Tl2CdF8 (space group C2/m, monoclinic) was studied in r²SCAN, where its average atomic basin volume of thallium from Bader analysis equals 14.6 Å^3, its average atomic basin volume of cadmium from Bader analysis equals 14.7 Å^3 and its average atomic basin volume of fluorine from Bader analysis equals 15.3 Å^3. SrIn2Se4 (space group I422, tetragonal) was studied in r²SCAN + spin-orbit coupling, where its valence-band spin-splitting energy equals 11 meV and its CB spin splitting equals 18 meV. K3MnO3 (space group P21/c, monoclinic) was studied in r²SCAN+U, where its VB1–VB2 splitting in the spin channel of the VBM equals 0.00 eV. Within r²SCAN, YRu6P4 (space group P-6m2, hexagonal) (remark: metallic, and in good metals electrons carry most of the heat) is found to have an electronic part of the thermal conductivity at 300 K derived from the electrical resistivity via the W–F law of 19 W m-1 K-1, a Pugh ratio (K/G) of 2.18, a longitudinal sound velocity vL of 6.71 km s⁻¹, a sound velocity vT (shear mode) of 3.58 km s⁻¹, a vm of 4.00 km s⁻¹, a Debye temperature (ΘD) of 495 K and a minimum phonon thermal conductivity of 1.3 W m-1 K-1. Within r²SCAN, CaPt2Al3 (space group P6/mmm, hexagonal) is found to have a ρλ along the worst axis of 21.5 ×10⁻¹⁶ Ω m². SmTbO2Te (space group I4mm, tetragonal) was studied in r²SCAN, where its minimum Tb–O interatomic distance equals 2.25 Å, its minimum Sm–O interatomic distance equals 2.30 Å and its minimum Sm–Te interatomic distance equals 3.46 Å. Within r²SCAN, Ba5Ga6 (space group Cmmm) is found to have a DOS at the Fermi level of 0.44 per eV per atom. Within r²SCAN+rVV10, Ba2IrGaN (space group P4/mmm, tetragonal) is found to have a lightness in the CIE L*a*b* color space of 74, an a* coordinate in CIELAB color space of 6, a CIE 1976 b* coordinate of 4 and a metric chroma C*ab of 7. YSc2MgIn4 (space group R-3m, rhombohedral) was studied in r²SCAN, where its Bader partial charge averaged over Y sites equals 1.41 e, its Bader partial charge averaged over Sc sites equals 1.35 e, its Bader partial charge averaged over Mg sites equals 1.49 e and its Bader partial charge averaged over In sites equals -1.40 e. Within r²SCAN, Sc2SnSe (space group Pmmn, orthorhombic) is found to have a formation energy of -1.22 eV per atom. Within r²SCAN+U, Co7Sb2O12 (space group C2, monoclinic) is found to have a saturation magnetization of 0.15 T. BaPdPtGa2 (space group I-4m2, tetragonal) was studied in r²SCAN, where its absorptive part of the interband relative permittivity at 0.5 eV equals 67, its absorptive part of the interband relative permittivity at 0.75 eV equals 39, its absorptive part of the interband relative permittivity at 1 eV equals 24, its absorptive part of the interband relative permittivity at 1.25 eV equals 19, its absorptive part of the interband relative permittivity at 1.5 eV equals 21 and its absorptive part of the interband relative permittivity at 2 eV equals 8.7.